LaMoO<sub>4</sub>Br [Pc] / G₀W₀@HSE06 / least direct gap by G0W0 from HSE06 4.59 eV / excess of the least direct gap over the band gap by G0W0 from HSE06 0.00 eV
CaMnNH [P4/nmm] / r2SCAN+rVV10 / calculated band gap 1.03 eV
CsFeO2 [P41212] / PBE+U / formation energy -1.75 eV per atom
Li<sub>2</sub>BeCl<sub>4</sub> [I-4] / r2SCANh / magnetic moment 0.00 μB per atom
PdRuF<sub>7</sub> [Imma] / r2SCAN+rVV10 / volume 14.4 Å³ per atom
NbB<sub>6</sub> [Pm-3m], nonmagnetic calculation / PBE / formation energy 0.41 eV per atom
beta-Nb<sub>2</sub>C / PBE / density 7.77 g/cm³ / energy above competing phases 10 meV/atom / cohesive energy 7.79 eV/atom / states at Fermi level 0.40 per eV per atom; vs observed: Nb2C (hexagonal): density 7.8 g/cm³ (298 K); Nb2C (hexagonal, P63/mmc): cohesive energy 8.1 eV per atom (atomization energy from thermochemical data at 298 K)
Li<sub>2</sub>Mn<sub>3</sub>CuAs<sub>3</sub> [Pmmn] / r2SCAN / calculated band gap 0.48 eV
cubic perovskite TlMnCl<sub>3</sub> [Pm-3m] / r2SCAN / magnetic moment 0.00 μB per atom
UPt<sub>2</sub>GaSi [P4/nmm] / r2SCAN / density 13.40 g/cm³ / cohesive energy 5.77 eV/atom / states at Fermi level 0.852 per eV per atom
Li3CuMn4O12 [Imm2] / r2SCAN / density 4.52 g/cm³ / energy above competing phases 245 meV/atom / cohesive energy 4.40 eV/atom / states at Fermi level 0.31 per eV per atom
FeVO<sub>4</sub>-I / r2SCAN+U / calculated band gap 2.59 eV; vs observed: band gap 2.1 eV (phase I)